First-principles data

crystal; space group; case; method; remark; result
CeCd; P4/mmm; (211) surface, ending in CeCd over CeCd; r²SCAN; -; "outward displacement of the outermost Cd atoms relative to the slab centre -0.25 angstrom; outward displacement of the outermost Ce atoms relative to the slab centre -0.18 angstrom"
zinc-blende BeS; -; Li at an interstitial site, under the most favorable growth conditions for the defect; r2SCAN with HSE06 band edges; -; midgap formation energy 1.10 eV
Ru2Ca4O9; P21/c; neutral vacancy on the Ca sublattice, under Ca-rich growth conditions, 2a site at x = 0, y = 0, z = 0; r²SCAN; -; "formation energy without structural relaxation 8.76 eV; change in net magnetic moment 0.0 μB"
Si; -; Sb_i migration, q=+1; RPA+ on r2SCAN's orbitals; "In r2SCAN a form with the displaced host atom further from the guest, or the host further rearranged, lies up to 0.3 eV below the lowest compact form; r2SCAN's gap at that k-point is only 0.36 eV in one structure, and the RPA is unsure at small gaps"; migration barrier in all three dimensions 0.73 eV
Tb3CuSnS7; P63; Sn on Tb's site; r2SCAN with HSE06 band edges; 4f levels left out; "ε(0/+1) − Ev 0.72 eV; Ec − ε(0/+1) 1.84 eV; ε(−1/0) − Ev 0.78 eV; Ec − ε(−1/0) 1.79 eV"
Y3NaSiS7(11-20) surface; P63; top layer half a layer of Na2Si2S2, then 2 S, from the bulk band edges; r²SCAN; -; IP 5.9 eV
Sc5TiZn6; Cmmm; (100) surface, ending in Sc5TiZn6 over Sc5TiZn6; r²SCAN; -; "outward displacement of the outermost Zn atoms relative to the slab centre -0.09 angstrom; outward displacement of the outermost Sc atoms relative to the slab centre 0.05 angstrom; outward displacement of the outermost Ti atoms relative to the slab centre -0.27 angstrom"
InSc3S6; R3; vacancy on the S sublattice, 9b position, fractional coordinates 0.0, 0.69, 0.6, optimal growth conditions for forming the defect; r2SCAN with HSE06 band edges; further charges may be stable; midgap formation energy 1.32 eV